First-principles data

Task: estimate the HSE result for Zr2TiGeO8 [Cmm2].
Answer: lattice constant a 6.601 Å, lattice constant b 6.613 Å and lattice constant c 6.182 Å

Q: What does r²SCAN give for Zn-site Cu (Cu(Zn)) in HfZnAl2 [P4/mmm, no. 123] (1-in-8 replacement)?
A: The lattice constant a is 4.043 Å, the lattice constant c is 3.983 Å, the mean distance from the doped site to its 12 nearest neighbours is 2.818 Å and the change in volume per atom is -0.420 %.

Task: estimate the r²SCAN result for Ba4GeBr4 [C2/m].
Answer: lattice constant a 16.21 Å, lattice constant b 4.836 Å and lattice constant c 11.73 Å

Task: estimate the r²SCAN result for N-site P (P(N)) in CrMo2CN2 [P-6m2, no. 187] (1-in-8 replacement) (remark: doubtful: the cells may be in different spin or electronic states, so their differences needn't come from the stated change).
Answer: lattice constant a 2.897 Å, lattice constant c 8.320 Å and change in volume per atom 6.017 %

Q: What does r²SCAN give for Fe substituting for Rh in RhInBi [F-43m] (1 in 8)?
A: The lattice constant a is 6.498 Å, the mean distance from the doped site to its 8 nearest neighbours is 2.831 Å and the change in volume per atom is 0.293 %.

Q: What does GGA-PBEsol give for Mg4Ce2PtCu [Pm, no. 6]?
A: The lattice constant a is 4.259 Å, the lattice constant b is 8.153 Å, the lattice constant c is 5.430 Å, the density is 6.090 g/cm³, the mean distance to the nearest neighbour is 2.792 Å and the mean distance from Cu to its 9 nearest neighbours is 2.831 Å.

Q: What does r²SCAN give for Cu-site Rh (Rh(Cu)) in beta-CuCNS [P63mc, no. 186] (5.56% Rh-doped)?
A: The lattice constant a is 3.781 Å, the lattice constant c is 10.97 Å, the mean distance from the doped site to its nearest neighbour is 2.072 Å and the change in volume per atom is 0.088 %.

Q: What does r²SCAN give for Ga-site Be (Be(Ga)) in chalcopyrite CuGaSe2 (1-in-10 replacement)?
A: The lattice constant a is 5.587 Å, the lattice constant c is 11.01 Å, the mean distance from the doped site to its 4 nearest neighbours is 2.260 Å and the change in volume per atom is -1.538 %.

Q: What does r²SCAN give for As substituting for Se (next to 3 Cu and 1 Si) in Cu2SiSe3 [Imm2] (1 in 15)?
A: The lattice constant a is 3.847 Å, the lattice constant b is 11.57 Å, the lattice constant c is 5.574 Å, the mean distance from the doped site to its 4 nearest neighbours is 2.306 Å and the change in volume per atom is -0.132 %.

Q: What does GGA-PBEsol give for Cu3AsS4 [P-43m, no. 215]?
A: The lattice constant a is 5.227 Å.

Q: What does r²SCAN give for As-site Si (Si(As)) in BaSbAs [P3m1, no. 156] (1-in-9 replacement)?
A: The lattice constant a is 4.844 Å, the lattice constant c is 4.833 Å, the mean distance from the doped site to its 3 nearest neighbours is 2.683 Å and the change in volume per atom is -0.256 %.

Q: What does r²SCAN give for Pt substituting for In (site 1 of 2) in bixbyite In2O3 [Ia-3] (1 in 16)?
A: The lattice constant a is 10.15 Å, the mean distance from the doped site to its 6 nearest neighbours is 2.039 Å and the change in volume per atom is -0.092 %.